First-principles data

With DFT-LDA, we obtain for Cs2VI3F [Immm, no. 71] (under uniaxial strain of +2% in the [010] direction) a magnetization M of 0.4 Bohr magnetons per atom.
Calculations on Ti3AuRh2 [P4/mmm, no. 123] with PET-OMat-S (machine-learned potential) yield a formation energy from the elements of -0.6 eV per atom.
Calculations on α-V2O5 (+3% equibiaxial strain in (100), other strain components zero) with DFT (PBEsol) yield an elastic strain energy of 9.592 meV atom⁻¹ and a mean biaxial stress (tension positive) of 3.728 GPa.
With vdW-DF-C09, we obtain for CuO [Fm-3m, no. 225] a density of states within about 0.4 eV of the Fermi energy of 0.711 states/eV per atom and a highest Γ-point phonon frequency of the simulation cell of 443.9 cm-1.
Calculations on V5Mo [P4/mmm] with DFT (PBEsol) yield a density of states within about 0.2 eV of the Fermi energy of 1.426 states/eV per atom.
Calculations on RhNi3 [I4/mmm, no. 139] with AM05 yield a density of states within about 0.2 eV of the Fermi energy of 1.451 states/eV per atom, an average Fermi velocity of 2.358 10⁵ m/s, a spin polarisation in the vicinity of the Fermi level of -34.94 % and a largest local spin magnetic moment μ_spin of 0.693 μ_B.
Calculations on Hf2TaCN2 [I4/mmm, no. 139] with r2SCAN meta-GGA yield a formation energy from the elements of -1.5 eV per atom.
With SCAN, we obtain for SrIrNi [Imma] (remark: doubtful: it includes the strain energy of another functional's geometry) a formation energy from the elements of -0.2 eV per atom.
Calculations on CsNaSeF6 [P312] with PBEsol+D3(BJ) yield a computed electronic band gap of 4.5 eV.
With r2SCAN meta-GGA, we obtain for A15 V3Ir [Pm-3n, no. 223] (remark: without LO-TO splitting) a highest optical phonon frequency at Γ of 345 cm-1.
With PET-OMat-S (machine-learned potential), we obtain for IrPdCuAl [F-43m, no. 216] (remark: without LO-TO splitting) a highest optical phonon frequency at Γ of 283 cm-1.
Calculations on ordered In0.6Al0.4P [I-4m2, no. 119] with PET-OMat-S (machine-learned potential) yield a lowest optical phonon frequency at Γ (imaginary shown as negative) of 57.56 cm-1.